r²SCAN+U+rVV10 run on delafossite CuScO2 in R-3m finished: density = 4.61 g/cm^3
DFT (r2SCAN) run on Ba3InN3 in P2_1/m, monoclinic finished: density = 5.19 g/cm^3, cohesion energy = 3.90 eV per atom, N(E_F) = 0.186 per eV per atom
r²SCAN+rVV10 run on Sc2WN4 in Pnma, orthorhombic finished: density = 6.04 g/cm^3, E_compound − E_competing phases = 16 meV atom⁻¹, cohesion energy = 6.64 eV per atom
DFT (r2SCAN) run on ScFeGa3 in Pm-3m, cubic finished: density = 6.60 g/cm^3, E_compound − E_competing phases = 47 meV atom⁻¹, cohesion energy = 3.84 eV per atom, N(E_F) = 0.47 per eV per atom
DFT (r2SCAN) run on Ti2NbTc in Fm-3m finished: density = 7.43 g/cm^3, E_compound − E_competing phases = 161 meV atom⁻¹, cohesion energy = 5.66 eV per atom, N(E_F) = 1.41 per eV per atom
DFT (r2SCAN) run on La3V6Ge5 in P2/m, monoclinic finished: density = 6.51 g/cm^3, cohesion energy = 4.80 eV per atom, N(E_F) = 0.674 per eV per atom
DFT (r2SCAN) run on Ti2Ru2Si in P-3m1, trigonal finished: density = 7.80 g/cm^3, E_compound − E_competing phases = 46 meV atom⁻¹, cohesion energy = 6.18 eV per atom, N(E_F) = 0.13 per eV per atom
DFT (r2SCAN) run on PdInF5 in C222_1, orthorhombic finished: density = 5.32 g/cm^3, E_compound − E_competing phases = 13 meV atom⁻¹, cohesion energy = 3.75 eV per atom
r²SCAN+rVV10 run on FeCuAsI in P2_1/c, monoclinic finished: density = 6.41 g/cm^3, E_compound − E_competing phases = 88 meV atom⁻¹, cohesion energy = 3.50 eV per atom
DFT (r2SCAN) run on YMgAuO3 in P3 finished: density = 6.93 g/cm^3, E_compound − E_competing phases = 118 meV atom⁻¹, cohesion energy = 5.50 eV per atom
r²SCAN+rVV10 run on CsPbBSe3 in P6_3/mmc, hexagonal finished: density = 5.23 g/cm^3, E_compound − E_competing phases = 145 meV atom⁻¹, cohesion energy = 3.65 eV per atom
r²SCAN+rVV10 run on GeSe3 in C2221 finished: density = 4.51 g/cm^3, E_compound − E_competing phases = 38 meV atom⁻¹, cohesion energy = 3.23 eV per atom [lab value: Ge0.25Se0.75 (alloy, amorphous): density = 4.35 g/cm³]
DFT (r2SCAN) run on W3C2 in Pm, monoclinic finished: density = 16.47 g/cm^3, E_compound − E_competing phases = 75 meV atom⁻¹, cohesion energy = 7.89 eV per atom, N(E_F) = 0.21 per eV per atom
DFT (r2SCAN) run on Co2Pd3Be4 in I4/mmm, tetragonal finished: density = 8.20 g/cm^3, E_compound − E_competing phases = 26 meV atom⁻¹, cohesion energy = 4.52 eV per atom, N(E_F) = 0.36 per eV per atom
DFT (r2SCAN) run on Cu5O4F in P-1 finished: density = 5.37 g/cm^3, E_compound − E_competing phases = 36 meV atom⁻¹, cohesion energy = 4.03 eV per atom, N(E_F) = 0.08 per eV per atom
r²SCAN+rVV10 run on CoPt2IrTe6 in P-31m, trigonal finished: density = 9.94 g/cm^3, E_compound − E_competing phases = 200 meV atom⁻¹, cohesion energy = 4.16 eV per atom, N(E_F) = 0.56 per eV per atom
DFT (r2SCAN) run on monoclinic bismuth oxide finished: density = 9.27 g/cm^3, E_compound − E_competing phases = -44 meV atom⁻¹, cohesion energy = 3.90 eV per atom [lab value: density = 9.2 g/cm³ (α, directly measured density), cohesive energy = 1735.6 kJ/mol (298 K, standard enthalpy of atomisation)]
r²SCAN+rVV10 run on AlSnTaO6 in P321, trigonal finished: density = 7.39 g/cm^3, E_compound − E_competing phases = 13 meV atom⁻¹, cohesion energy = 6.44 eV per atom
r²SCAN+rVV10 run on Y2TaPdS6 in P2_1/c, monoclinic finished: density = 5.53 g/cm^3, E_compound − E_competing phases = 98 meV atom⁻¹, cohesion energy = 5.57 eV per atom, N(E_F) = 0.25 per eV per atom
DFT (r2SCAN) run on Nb6Mn6Ge4BSb in P-62m, hexagonal finished: density = 7.97 g/cm^3, E_compound − E_competing phases = 43 meV atom⁻¹, cohesion energy = 4.96 eV per atom, N(E_F) = 0.43 per eV per atom
r²SCAN+rVV10 run on CoAl2Se4 in P-42m, tetragonal finished: density = 4.15 g/cm^3, E_compound − E_competing phases = 110 meV atom⁻¹, cohesion energy = 4.01 eV per atom
r²SCAN+rVV10 run on Mg2CrBi in Pmma, orthorhombic finished: density = 5.93 g/cm^3, E_compound − E_competing phases = 81 meV atom⁻¹, cohesion energy = 2.59 eV per atom, N(E_F) = 0.31 per eV per atom
DFT (r2SCAN) run on Ca4SnO5 in P2_1/m, monoclinic finished: density = 4.10 g/cm^3, E_compound − E_competing phases = 69 meV atom⁻¹, cohesion energy = 5.40 eV per atom
DFT (r2SCAN) run on zinc aluminum selenide in P-3m1, trigonal finished: density = 4.63 g/cm^3, E_compound − E_competing phases = 154 meV atom⁻¹, cohesion energy = 3.52 eV per atom [lab value: ZnAl2Se4 (chalcopyrite type, I-4): density = 4.37 g/cm³]
DFT (r2SCAN) run on LiAgSn2F10·2H2O in P1 finished: density = 3.96 g/cm^3, E_compound − E_competing phases = 10 meV atom⁻¹, cohesion energy = 3.85 eV per atom
r²SCAN+U run on Lu2NiO4 in P-1, triclinic finished: density = 8.95 g/cm^3, E_compound − E_competing phases = 114 meV atom⁻¹
DFT (r2SCAN) run on hcp Mn in P63/mmc, no spin finished: density = 8.76 g/cm^3, cohesion energy = 2.69 eV per atom, N(E_F) = 1.205 per eV per atom [lab value: Mn (I-43m): density = 7.3 g/cm³ (300 K), cohesive energy = 283.3 kJ/mol (enthalpy of atomisation)]
DFT (r2SCAN) run on NiPtSi2 in P2_1/m, monoclinic finished: density = 9.51 g/cm^3, E_compound − E_competing phases = -7 meV atom⁻¹, cohesion energy = 5.51 eV per atom, N(E_F) = 0.34 per eV per atom
DFT (r2SCAN) run on MgZr2O5 in C2/m, monoclinic finished: density = 4.74 g/cm^3, E_compound − E_competing phases = 142 meV atom⁻¹, cohesion energy = 6.82 eV per atom
r²SCAN+U+rVV10 run on LaFeSnO5 in P4/nmm, tetragonal finished: density = 5.31 g/cm^3, E_compound − E_competing phases = 233 meV atom⁻¹
DFT (r2SCAN) run on TiTa2VCr5 in R-3m finished: density = 9.68 g/cm^3, E_compound − E_competing phases = 53 meV atom⁻¹, cohesion energy = 4.73 eV per atom, N(E_F) = 0.46 per eV per atom
DFT (r2SCAN) run on hexagonal FeInO3 in P6_3/mmc, hexagonal finished: density = 6.19 g/cm^3, E_compound − E_competing phases = 13 meV atom⁻¹, cohesion energy = 4.87 eV per atom